First-principles data

We ran DFT-r2SCAN on NbCs₂SeCl₅ (#107) and found that its cell volume per atom is 32.1 Å³/atom.
We ran DFT-r2SCAN on Cr3HfTi2N6 (P3m1) and found that its lattice parameter along the a axis is 3.033 Å and its cell length c is 14.48 Å.
When a (101)-oriented surface of D1a Ni₄Mo (6.0 Å thin film) is calculated with AM05 (remark: doubtful: it includes the strain energy of another functional's geometry), the surface energy σ is 3.47 J m⁻².
We ran PET-OMat-S (machine-learned potential) on La₂Mg₃Sr (#123) and found that its cell volume per atom is 32.9 Å³/atom.
When a (001)-oriented surface of Bi₂Mg (#12) (8.6 Å thin film) is calculated with DFT (LDA) (remark: doubtful), the D(E) averaged from about 0.2 eV below to about 0.2 eV above E_F is 0.447 states/eV per atom.
We ran HSE12s+SOC on a (100)-oriented surface of Mo₂NbTa (#35) (9.5 Å thin film) and found that its calculated band gap E_g is 0.00 eV.
We ran DFT-PBEsol on a neutral cobalt vacancy (site 1 of 3) in Co₃Y (#12) (36-atom supercell, Y-rich conditions) and found that its defect formation enthalpy ΔH_f is 1.59 eV.
We ran DFT-PBEsol on a (010)-oriented surface of MoHfTi₂C₄ (#12) (6.2 Å thin film) and found that its D(E) averaged from about 0.2 eV below to about 0.2 eV above E_F is 0.377 states/eV per atom.
When TaB₂ (#164) is calculated with optB88-vdW, the D(E) averaged from about 0.4 eV below to about 0.4 eV above E_F is 0.335 states/eV per atom.
When the (110) surface of Ca2YZn3 (P4/mmm) (5.0 Å film) is calculated with r2SCAN+SOC, the calculated band gap E_g is 0.00 eV.
We ran DFT-r2SCAN on Ni₃CoPt₄Mn (#44) and found that its formation energy per atom is -0.20 eV/atom.
When an iron-for-nickel substitution (site 1 of 3) in Ni₃RhY₄ (#25) (1 out of 12) is calculated with DFT-HSE06, the D(E) averaged from about 0.4 eV below to about 0.4 eV above E_F is 0.553 states/eV per atom, the spin polarization ratio near the Fermi energy is -2.61 %, the net μ_spin per cell is 2.378 μ_B and the largest local magnetic moment (spin contribution) is 2.990 μ_B.
When the (11-20) surface of NaPrS2 (R-3m) (8.1 Å film) is calculated with MACE-MPA-0 (machine-learned potential), the surface energy σ is 0.74 J m⁻².
When the (101) surface of Ca4PtAu (P4/mmm) (4.0 Å film) is calculated with vdW-DF-C09, the surface energy σ is 0.79 J m⁻².
We ran DFT-PBEsol on the (100) surface of BaAu3Si (I4mm) (9.3 Å film) and found that its calculated band gap E_g is 0.00 eV.
When a hafnium-for-niobium substitution in NbSc₂Si₂ (#127) (1 out of 6) is calculated with PET-OMat-S (machine-learned potential), the substitution energy E_sub is -0.05 eV.